Calculated properties

bismuthinite (Bi2S3) (Pnma), +2.4% biaxial strain in the (001) plane, other dimensions held by HSE06 → calculated smallest direct gap 2.032 eV; vs lab value: Bi2S3 (Pnma): smallest direct gap = 1.7 eV (electrodeposited film)
Hf2ZrTiO8 (hafnium zirconium titanium oxide) (Pm) by HSE06 → calculated smallest direct gap 4.644 eV
cubic barium titanium oxide, (110)-plane biaxial strain: +3%, cell clamped out of plane by GW (G0W0 from PBE) → calculated smallest direct gap 2.834 eV; vs lab value: unstrained BaTiO3 (Pm-3m): band gap = 3.41 eV (thermal gap from high-temperature equilibrium conductivity (above 600 C), conductivity minimum vs PO2)
Si2GeO6 (C222) by HSE06@PBE → calculated smallest direct gap 6.601 eV
LiBiO3 (lithium bismuthate) (R-3), same cell size and shape as LiNbO3 by PBE0@PBE → calculated smallest direct gap 3.713 eV; vs lab value: unstrained LiBiO3 (Pccn): optical gap = 1.63 eV (diffuse reflectance)
LiNbO2 (P63/mmc), +1% biaxial strain in the (0001) plane, other dimensions held by GW (G0W0 from PBE) → calculated smallest direct gap 2.307 eV
Cd2Zn2S3Se (P3m1), +1.5% uniaxial strain along [0001] by PBE+D4 → calculated smallest direct gap 1.081 eV
Hf3SnO8 (hafnium tin oxide) (Amm2) by HSE06@PBE → calculated smallest direct gap 4.444 eV